{"compound": "dissociation of adsorbed CH3NH2 into adsorbed CH2NH2 and H on Pt(111)", "method": "r2SCAN+rVV10//rev-vdW-DF2", "remark": "the same calculation in rev-vdW-DF2 missed its lab check", "activation barrier from the adsorbed reactant [eV]": 1.03, "energy of the transition state relative to the gas-phase reactant [eV]": -0.62}
{"compound": "reaction AlH3(N(CH3)3)* → AlH3* + N(CH3)3* on Al/Ir-terminated IrAl(110) precovered with 6.8 Cl per nm²", "system": "1.02 nm² of surface per periodic cell", "method": "r2SCAN+rVV10//rev-vdW-DF2", "remark": "the same calculation in rev-vdW-DF2 missed its lab check on clean surfaces' barriers; it may split as it lands", "activation barrier from the adsorbed reactant [eV]": 1.08}